- W$_{3}$Ta$_{3}$PtAg (Pmmm), biaxially strained by -1.5% in the (001) plane: DFT (r2SCAN) volume 16.4 Å³/atom
- Ti$_{3}$MoRuCo (P4mm), biaxially strained by -0.5% in the (001) plane: DFT (PBE) lattice constant a 3.063 Å, lattice constant c 9.259 Å, density 7.640 g/cm³, mean distance to the nearest neighbour 2.644 Å, shortest distance from Mo to its first shell of neighbours 2.679 Å, longest distance from Mo to its first shell of neighbours 2.703 Å
- Sn$_{2}$HgSeTe$_{2}$ (P$\bar{3}$m1), biaxially strained by -1.5% in the (0001) plane: DFT (PBE) density of states within about 0.2 eV of the Fermi level 0.439 states/eV per atom, mean in-plane stress, positive in tension -0.699 GPa
- Sn6As3I2Cl (C2/m), at 0.5 GPa: DFT (PBE) volume 30.1 Å³/atom
- Ga2NP (P3m1): DFT (PBE) volume 16.1 Å³/atom
- PtCuAl3 (P3m1), +1% biaxial strain in the (0001) plane: DFT (PBE) (remark: without LO-TO splitting) highest zone-center phonon 363 cm-1
- ordered Sn$_{0.75}$Ge$_{0.25}$O$_{2}$ (I$\bar{4}$2m): DFT (PBEsol) density 7.088 g/cm³, mean distance to the nearest neighbour 1.938 Å, lattice constant a 4.953 Å, lattice constant c 10.63 Å, mean distance from the Sn site to its first shell of neighbours 2.106 Å
- Au5Zn (R32): PET-OMat-S (machine-learned potential) elastic constant C44 18.82 GPa
- ordered Sc$_{0.6}$Al$_{0.4}$N (I4/mmm): DFT (r2SCAN) (remark: doubtful: it includes the strain energy of another functional's geometry) formation energy -1.83 eV/atom
- NbMnCoAl (F-43m): DFT (PBE) formation energy -0.36 eV/atom
- PtNiSi (F-43m), at 10 GPa: DFT (PBE) volume 14.0 Å³/atom
- HfSnO$_{4}$ (P$\bar{3}$m1), biaxially strained by +2% in the (0001) plane: DFT (LDA) energy relative to the unstrained cell 13.41 meV/atom, mean in-plane stress, positive in tension 8.146 GPa
- Ca$_{3}$Cd$_{3}$Sb$_{4}$ (P$\bar{4}$2m), under an applied pressure of 6 GPa: DFT (PBE) calculated band gap 0.57 eV
- ordered Hf$_{0.5}$Zr$_{0.5}$O$_{2}$ (Pc), biaxially strained by -1% in the (001) plane: DFT (PBEsol) volume 10.9 Å³/atom
- Zr$_{2}$TiPtSi$_{4}$ (Pm), +2% (100) biaxial strain, out-of-plane dimension fixed: SCAN density of states within about 0.2 eV of the Fermi level 0.418 states/eV per atom
- AgPdSn (I4/mmm): DFT (PBEsol) formation energy -0.29 eV/atom
- ordered AlSb$_{0.75}$As$_{0.25}$ (P$\bar{4}$3m): DFT (PBE) hole mass (harmonic mean over directions) 0.165 m_e, shear modulus (Hill average) 30.88 GPa, Young's modulus (Hill average) 77.56 GPa, elastic constant C11 82.07 GPa, elastic constant C12 38.44 GPa
- HfSSe (P6$_{3}$mc): PBE+D3(BJ) calculated band gap 0.57 eV
- wurtzite gallium arsenide (P6$_{3}$mc): GFN1-xTB (tight binding) elastic constant C44 20.33 GPa, Poisson's ratio (Hill average) 0.279, Vickers hardness (empirical estimate) 4.146 GPa, longitudinal speed of sound in a polycrystal 4.240 km/s, transverse speed of sound in a polycrystal 2.346 km/s, elastic Debye temperature 269.5 K [experiment: GaAs (F-43m): Poisson's ratio = 0.24, longitudinal speed of sound = 5.15 km/s (acoustic velocity for backward Brillouin scattering), transverse speed of sound = 3.35 km/s (single crystal, 300 K, piezoelectrically active shear mode), Debye temperature = 344 K (0 K); GaAs (sphalerite, F-43m): Vickers hardness = 7.5 GPa (50 g load)]
- Ge$_{2}$BiSbTe$_{5}$ (P1), ordered, space group P1, 56% unlike pairs: DFT (r2SCAN) (remark: doubtful: it includes the strain energy of another functional's geometry) formation energy -0.07 eV/atom
- HgSiN$_{2}$ (P3m1): DFT (PBEsol) (remark: doubtful) density of states within about 0.2 eV of the Fermi level 0.085 states/eV per atom
- Nb$_{2}$CSb MAX phase: DFT (r2SCAN) volume 16.0 Å³/atom
- Al$_{3}$SbAs$_{2}$ (I$\bar{4}$m2): PBE+D3(BJ) hole mass (harmonic mean over directions) 0.217 m_e, shear modulus (Hill average) 35.71 GPa, Young's modulus (Hill average) 90.71 GPa, elastic constant C11 121.1 GPa, elastic constant C12 26.96 GPa
- PbBi2SnO6 (R32): PBE0@PBE calculated band gap 2.39 eV